Calculated properties

Crystal	Space group	Method	Remark	net spin moment [μ_B/atom]
intermetallic Th<sub>2</sub>Au<sub>2</sub>Sn	#127	r2SCAN meta-GGA	-	0.00
NaCo3O6	C2/m	r2SCAN meta-GGA	-	0.00
Rb<sub>2</sub>NaSbSe<sub>4</sub>	#121	r²SCAN+rVV10	-	0.00
ordered Zr<sub>0.5</sub>Ti<sub>0.5</sub>Ni	#38	r2SCAN meta-GGA	-	0.00
UFeZn2	P21/m	r2SCAN meta-GGA	-	0.00
intermetallic IrCuZn	#12	r2SCAN meta-GGA	-	0.00
CrTi<sub>7</sub>(CO<sub>3</sub>)<sub>16</sub>	#2	r2SCAN meta-GGA	the magnetic order is undecided	0.03
strontium bismuth magnesium oxide Sr<sub>7</sub>Bi<sub>12</sub>MgO<sub>38</sub>	#146	r²SCANh	-	0.00
lead tin oxide Pb<sub>15</sub>SnO<sub>16</sub>	#8	HSE06+D3	-	0.00
aluminum vanadium oxide Al<sub>2</sub>VO<sub>5</sub>	#63	HSE06 hybrid DFT	the magnetic order is undecided	0.12
NiRh14	P42/mnm	r2SCAN meta-GGA	-	0.91
zinc beryllium telluride ZnBe<sub>2</sub>Te<sub>3</sub>	#9	r2SCAN meta-GGA	-	0.00
ζ′-Ag<sub>2</sub>Ga	-	r²SCAN+rVV10	-	0.00
technetium manganese germanide TcMn<sub>4</sub>Ge<sub>3</sub>	#162	r2SCAN meta-GGA	-	1.75
sodium nickel oxide NaNi<sub>2</sub>O<sub>4</sub>	#7	r2SCAN meta-GGA	the magnetic order is undecided	0.00
Ca<sub>11</sub>(CN<sub>2</sub>)<sub>2</sub>N<sub>6</sub>	#136	r2SCAN meta-GGA	-	0.00